Within LDA, oxygen-site phosphorus in cubic Ca₆Mg₂O in Fm-3m, No. 225 (sublattice concentration 1/4) (remark: doubtful: it includes the strain energy of another functional's geometry) is found to have a substitution energy of 3.8 eV.
Within rev-vdW-DF2, the (110) surface of tetragonal Sc₄ZrPd₅ in P4/mmm, No. 123 (9.1-Å-thick slab) is found to have a work function of 3.7 eV.
tetragonal MgRuGa in I4mm, No. 107 was studied in LDA (remark: doubtful: it includes the strain energy of another functional's geometry), where its energy of formation equals -0.2 eV per atom.
Within HSE03, neutral carbon at an interstitial site in tetragonal La₈Ge₅As in I-4, No. 82 (28-atom simulation cell) is found to have a density of states within about 0.4 eV of the Fermi level of 0.493 states/eV per atom.
Within HSE06, the (100) surface of tetragonal BaGa in I4/mmm, No. 139 (3.7-Å-thick slab) is found to have a calculated band gap of 0.0 eV.
monoclinic Zr₄Pt₄SnGeSi₂ in Pm, No. 6 was studied in r2SCAN, where its bulk modulus equals 158 GPa.
Within HSE12+SOC, the (001) surface of tetragonal ordered CaSe₀.₈Te₀.₂ in I4/m, No. 87 (9.0-Å-thick slab) is found to have a calculated smallest direct gap of 3.220 eV.
Within r2SCAN+rVV10, triclinic ordered SiSe₀.₇₅S₀.₂₅ in P1, No. 1 is found to have a mean distance from S to its 2 nearest neighbours of 2.165 Å.
Within PET-OMat-S (machine-learned potential), orthorhombic VNi₃RuSi₃ in I2₁2₁2₁, No. 24 is found to have a shear modulus (Hill average) of 55.53 GPa, a Young's modulus (Hill average) of 151.9 GPa, a highest zone-centre vibration of the computed cell of 410.1 cm⁻¹, an energy of mixing from VRu4Si3 and VNi4Si3 in the P4/mmm structure of 33.03 meV/atom, a Poisson's ratio (Hill average) of 0.368 and a longitudinal speed of sound in a polycrystal of 6.072 km/s.
Within HSE06, a neutral native selenium interstitial in tetragonal MgAl₂Se₄ in I-4, No. 82 (56-atom cell, chemical potentials of the pure elements) (remark: doubtful: it includes the strain energy of another functional's geometry) is found to have a defect formation energy of 1.7 eV.
Within PBEsol, copper-site indium in orthorhombic lanthanum cuprate (sublattice concentration 1/4) is found to have a density of states within about 0.4 eV of the Fermi level of 0.090 states/eV per atom.
Tellurium-site chlorine (6-fold site) in hexagonal Nb₃Te₄ in P6₃/m, No. 176 (sublattice concentration 1/16) was studied in PET-OMAD-S (machine-learned potential), where its substitution energy equals 0.3 eV.